* Ru(0001), with a quarter layer of O in hcp hollows (2×2), surface Ru atom (bonded to H and 9 Ru, and to S of the adsorbate; 1.2 Å below the adsorbate-free surface's top heavy atom) beside the adsorbed product of the step H2S → SH* + H* (H2S dissociates at a bond to H), coverage 0.99 per nm²: RPBE ΔSCF on r²SCAN+rVV10 geometries (remark: the product may have lower forms) ruthenium 3d5/2 electron binding energy below the Fermi level after calibration against a single experimental peak 279.83 eV, Ru 3d5/2 BE shift from the substrate signal -0.17 eV
* bare RuAl(110), surface Ru atom (bonded to 2 H, 6 Al and 4 Ru; 0.1 Å above the adsorbate-free surface's top heavy atom) beside reacted CoCp2 (split into C10H8Co (on Ru) and 2 × H (on Ru)), coverage 1.00 per nm²: PBEsol ΔSCF on r²SCAN+rVV10 geometries (remark: its lab check passed, but had no case like this; its calibration, in a metal, may not carry over; other products may be lower) ruthenium 3d5/2 electron binding energy below the Fermi level after calibration against a single experimental peak 278.83 eV
* α-cristobalite SiO2(101) slab with single (Q3) silanols at a coverage of 4.9 nm⁻², Ru atom (in C8H8O2Ru; bonded to 6 C, and to O of the surface) of the adsorbed product of the step Ru(chd)(CO)3 → Ru(chd)(CO)2* + CO (chd = 1,3-cyclohexadiene), surface coverage 0.61 nm⁻²: PBEsol ΔSCF on r²SCAN+rVV10 geometries (remark: its lab check passed, but had no case like this; its calibration, in a metal, may not carry over; the product may have lower forms; less sure for a transition metal in a compound) BE(Ru 3d5/2) relative to E_vac of the surface prior to adsorption (single-line experimental calibration) 286.29 eV